AlInGaN₃ (I4mm) by SevenNet-l3i5 (machine-learned potential) -> lowest optical phonon at the zone centre (negative if imaginary) 88.89 cm⁻¹
soda niter (NaNO₃), -3% biaxial strain parallel to (0001), zero out-of-plane strain by PBE -> lowest optical phonon at the zone centre (negative if imaginary) 59.16 cm⁻¹, mean electronic relative permittivity 2.268, long-wavelength refractive index (mean over directions) 1.506, birefringence (extraordinary less ordinary index) -0.232; vs experimental value: unstrained NaNO3 (nitratine, R-3c): refractive index 1.5 (at 589 nm, mean refractive index); unstrained NaNO3 (soda-niter, R-3c): size of the birefringence 0.251 (single crystal, at 589 nm)